## amorphous In-Ga-Zn oxide (In:Ga:Zn = 1:3:2), O atom (neighbours Ga at 1.87 Å (which has 4 O), Ga at 1.92 Å (3 O), In at 2.09 Å (5 O); 2.3 Å from the defect) at an O vacancy (charge 0; the missing O was bonded to 1 In, 1 Ga and 1 Zn; nearest metals Ga at 1.4 Å, Zn at 1.6 Å, In at 2.4 Å, Ga at 3.1 Å and In at 3.4 Å)
HSE06 ΔSCF on r2SCAN geometries results
remark: not checked against measurements; a learned potential made the glass
O 1s BE shift vs. mean O BE of the defect-free film: -0.13 eV

## clean GaAs(111)B(2×2) slab, reaction Ga(CH3)3(g) → Ga(CH3)2* + CH3* (dissociative adsorption) at two atoms of one trimer (bare As and bare As), 1.66 nm² surface cell
r2SCAN+rVV10 results
remark: not checked against measurements
pre-reaction adsorption energy, negative when bound: -0.55 eV
E(product, best site found) − E(separated reactants): -0.90 eV

## decomposition of chemisorbed or physisorbed NHCHCHNH to surface-bound NHCHCHN and H on Al/Ni-terminated NiAl(110)
rev-vdW-DF2 results
N-H separation at the saddle point for the dissociating bond: 1.46 Å
ν‡ (magnitude of the imaginary frequency, fixed slab): 1077 cm^-1
transition-state net Bader charge of the adsorbate: -1.36 e
ZPE correction to the forward barrier: -0.17 eV

## lithium–gold neutral-atom pair in isolation, lowest-lying electronic state obtained
scalar-relativistic r2SCAN results
energy gap between the two lowest electronic configurations found at 0.4 Å: 0.40 eV
energy gap between the two lowest electronic configurations found at 0.45 Å: 0.52 eV
energy gap between the two lowest electronic configurations found at 0.5 Å: 0.57 eV
energy gap between the two lowest electronic configurations found at 0.6 Å: 0.60 eV
energy gap between the two lowest electronic configurations found at 0.7 Å: 0.64 eV
energy gap between the two lowest electronic configurations found at 0.8 Å: 0.72 eV

## Gd-substituted polar orthorhombic Hf0.5Zr0.5O2 with Gd on 12.5% of cation sites and 3.12% of the O sites vacant to compensate it, Hf14Zr14Gd4O62 SQS (one configuration), (001) film, in-plane strain -2% biaxial, single domain, long axis labelled 1, polarization axis labelled 3 with its sense taken from the fluorite parent
LDA results
remark: not checked against measurements
piezoelectric tensor component e33: -0.47 C/m2
piezoelectric tensor component e31: 1.07 C/m2
piezoelectric tensor component e32: -1.64 C/m2
piezoelectric tensor component e15: 0.60 C/m2
piezoelectric tensor component e24: 1.10 C/m2

## cubic Al (aluminum) (space group Fm-3m, #225), substitutional-interstitial Cu-B pair (Cu on the Al site), 108-site cell, 2.11 Å separation, no common host neighbours, B with 5 Al neighbours
r2SCAN results
closest B-Al contact: 2.13 Å

## CsCl-type OsAl(110) with one N adatom per surface cell, cell cross-section parallel to the surface: 102 Å²
r2SCAN results
remark: the bare face reconstructs in this cell
d(Al–N), mean over bonds between added atoms and substrate: 1.99 Å
d(Os–N), mean over bonds between added atoms and substrate: 1.88 Å

## a-SiO2 on a-InGaZnO4 (model 2), added F atom (bonded to 1 Ga at 1.86 Å and 1 Zn at 2.06 Å with an angle of 126°; 3.9 Å into the amorphous InGaZnO4 from the interface) at an O vacancy with added 2 F (charge 0; 2.9 Å into the amorphous InGaZnO4 from the interface) in a stack
r2SCAN ΔSCF on HSE06 geometries results
remark: atoms' shifts narrowly missed their lab check; one small model of the interface; includes a wider rearrangement of the stack
F 1s binding energy relative to the valence band maximum of amorphous InGaZnO4, calibrated to one measured peak: 683.45 eV

## amorphous SiO2 with a monoclinic HfO2(001) overlayer, Hf atom (bonded to 6 O at 1.94 to 2.20 Å; 2.1 Å from the defect's centre; 1.2 Å into the monoclinic HfO2 from the interface) at an O vacancy with added 2 H (charge +4; 1.6 Å into the monoclinic HfO2 from the interface) in a stack
HSE06 results
remark: one small model of the interface; the passivant doesn't stay bonded at the defect
IAO atomic charge of hafnium in the electronic ground state: 1.64 e

## SiH4 adsorbed on Ge(100)-(2×1), with one H on each dimer atom, coverage 0.78 per nm², intact
r2SCAN+rVV10 results
Q_Bader(adsorbate), net: -0.01 e
adsorption-induced vacuum level shift: 0.00 eV

## the reactant complex of the gas-phase abstraction Ga(CH3)3 + H → Ga(CH2)(CH3)2 + H2, doublet
r2SCAN-D4//ωB97X-D3(BJ) results
remark: not checked against measurements
enthalpy change from the free reactants at 298 K: -56.3 kJ/mol

## 3C-silicon carbide (space group F-43m, #216), Zn_Si, charge state -2
HSE06 results
isotropic on-site force constant of Zn: 13.3 eV/Å²